[DFT (PBE)] Al3Ga2(010) [C2/m], d_slab = 8.8 Å (remark: doubtful): density of states within about 0.2 eV of the Fermi level = 0.528 states/eV per atom
[HSE06@PBE] Al2AsSb [R3m], (11-20) surface, 8.5 Å film: electron affinity = 3.87 eV
[PET-OMAD-S (machine-learned potential)] Al (aluminium) [Fm-3m], (111) surface plane, d_slab = 7.0 Å: surface energy = 0.95 J/m²; vs observed: Al (fcc, Fm-3m): mean surface energy 1.169 J/m² (polycrystal, ultrasonic measurement)
[DFT (PBE)] NiPtRu2(010) [C2/m], d_slab = 6.7 Å: work function = 4.72 eV
[DFT-LDA] CaF6Sr2(11-20) [P-3m1], d_slab = 7.9 Å: mean distance to the nearest neighbour = 2.312 Å, distance between the film's outermost nuclei = 5.992 Å, shortest distance between two atoms = 2.206 Å
[r2SCAN+D4] CNNaO [R3m], neutral missing nitrogen atom (v_N), periodic cell with 52 atoms: net spin moment of the cell = 1 μB, largest spin moment on one atom = 0.176 μB
[DFT (PBE)] wurtzite GaP [P63mc], (10-10) surface, 16.8 Å film: surface energy = 0.65 J/m²; vs observed: GaP (zinc-blende, F-43m): surface energy 1.9 J/m² ((110) face)
[rev-vdW-DF2] PtPdSe4 [P21/c], Au substituting for Pd, 1 in 4: substitution energy = 1.06 eV
[EAM (force field)] W5Mo [Cmmm]: volume = 15.8 Å³ per atom
[DFT-LDA] Hf4CN3 [Pm-3m]: density of states within about 0.4 eV of the Fermi level = 0.251 states/eV per atom, energy of mixing from HfN and HfC in the Fm-3m structure = -44.66 meV/atom
[DFT-LDA] CdS4Zn3(010) [Amm2], d_slab = 14.0 Å (remark: doubtful: it includes the strain energy of another functional's geometry): surface energy = 1.59 J/m²
[PBEsol+D3(BJ)] BaCl2 (barium dichloride), (110)-cut slab, ~10 Å thick, outermost Ba replaced by Ca: calculated band gap = 4.34 eV
[HSE06@PBE] Ge2SiSn(110) [I-42d], H-terminated 8.4 Å slab: calculated band gap = 1.72 eV
[r2SCAN+rVV10] BiSb2ScSe3Te3 [Pm], nanosheet, 1L (remark: doubtful): electron affinity = 4.71 eV
[r2SCAN meta-GGA] Se6TiZr2, neutral missing zirconium atom (v_Zr) in a sheet, 36-atom supercell, referenced to the pure elements (remark: doubtful: it includes the strain energy of another functional's geometry): formation energy = 7.82 eV
[r2SCAN meta-GGA] Al3Hf2(100) [Fdd2], d_slab = 4.7 Å: work function = 4.41 eV
[DFT (PBEsol)] OsSSb [P2_1/c]: lattice constant a = 6.212 Å, lattice constant b = 6.128 Å, lattice constant c = 6.214 Å, density = 10.39 g/cm³, mean distance to the nearest neighbour = 2.416 Å, β of the conventional cell = 111.6 °; vs observed: density 10.35 g/cm³ (arsenopyrite type, 298 K, X-ray density)
[DFT (PBE)] In2N5Sc3(010) [Immm], d_slab = 4.6 Å: mean distance to the nearest neighbour = 2.197 Å, distance between the film's outermost nuclei = 2.409 Å, shortest distance between two atoms = 2.104 Å
[DFT (PBE)] Rb3NaH4 [Pm-3m] (remark: doubtful: the cell and its end members may not have kept one structure): energy of mixing from NaH and RbH in the Fm-3m structure = 63.48 meV/atom
[DFT-LDA] CuMgO2(001) [I4_1/amd], d_slab = 9.1 Å: work function = 4.87 eV
[DFT (PBEsol)] P2TaV(100) [Imm2], d_slab = 8.0 Å: work function = 4.78 eV
[PBE+D3] Cu3KO2 [R-3m]: calculated widest gap near the Fermi level = 1.308 eV, calculated gap between filled and empty levels = 1.308 eV
[r2SCAN meta-GGA] Al4AsSb3 [Amm2], Pb substituting for Al (next to 4 Sb), 1 in 16: lattice constant a = 4.330 Å, lattice constant b = 8.610 Å, lattice constant c = 12.16 Å, mean distance from the doped site to its 4 nearest neighbours = 2.894 Å, change in volume per atom = 1.956 %
[DFT (PBE)] rutile SnO2 [P42/mnm], (100) surface, 4.8 Å film: mean distance to the nearest neighbour = 2.026 Å, distance between the film's outermost nuclei = 4.510 Å, shortest distance between two atoms = 2.019 Å